DFT results

At the Stillinger-Weber (force field) level, cadmium telluride (CdTe) (+1.5% equibiaxial strain in (001)) shows a lowest Γ-point phonon frequency excluding acoustic modes (imaginary reported as negative) of 166.8 1/cm.
At the DFT (PBE) level, a free-standing 2D crystal of carbon (C) (-1.5% uniaxial strain along the shortest lattice vector) shows a lowest Γ-point phonon frequency excluding acoustic modes (imaginary reported as negative) of 869.1 1/cm.
At the PET-OMat-S (machine-learned potential) level, trigonal RuCo2Si6 (P-3m1) shows a lowest Γ-point phonon frequency excluding acoustic modes (imaginary reported as negative) of 104.2 1/cm.
According to SevenNet-l3i5 (machine-learned potential), cubic Cu2AuIn (F-43m) (P = 16 GPa) has a lowest Γ-point phonon frequency excluding acoustic modes (imaginary reported as negative) of 109.2 1/cm.
According to DFT (PBEsol), cubic Na6CdBr8 (Fm-3m) (lattice fixed to that of Na6CdCl8) has a lowest Γ-point phonon frequency excluding acoustic modes (imaginary reported as negative) of 47.90 1/cm, a mean high-frequency relative permittivity of 3.359, a polarization-averaged long-wavelength refractive index of 1.833 and a birefringence (ne − no) of 0.000.
According to MACE-MPA-0 (machine-learned potential), Mg2CdZn2O5 (Imm2) has a lowest Γ-point phonon frequency excluding acoustic modes (imaginary reported as negative) of 62.40 1/cm.
According to PET-OMat-S (machine-learned potential), tetragonal CoCu2Al3 (P4/mmm) has a lowest Γ-point phonon frequency excluding acoustic modes (imaginary reported as negative) of 118.1 1/cm.
At the AM05 level, Hg2SeTe (P3m1) (on the lattice of Cd2SeTe) shows a lowest Γ-point phonon frequency excluding acoustic modes (imaginary reported as negative) of 19.89 1/cm.
At the DFT (PBE) level, tetragonal GaAlSb2 (P-4m2) (-2% equibiaxial strain in (001)) shows a lowest Γ-point phonon frequency excluding acoustic modes (imaginary reported as negative) of 57.68 1/cm.
At the SevenNet-0 (machine-learned potential) level, trigonal Li6In5Ga (P3m1) shows a lowest Γ-point phonon frequency excluding acoustic modes (imaginary reported as negative) of 19.07 1/cm.
At the DFT (PBE) level, rhombohedral BaSnS2 (R-3m) shows a lowest Γ-point phonon frequency excluding acoustic modes (imaginary reported as negative) of 37.83 1/cm.
At the MACE-MPA-0+D3(BJ) (machine-learned potential) level, trigonal Cu2InGaO4 (P-3m1) (+1.2% equibiaxial strain in (0001)) shows a lowest Γ-point phonon frequency excluding acoustic modes (imaginary reported as negative) of 42.06 1/cm.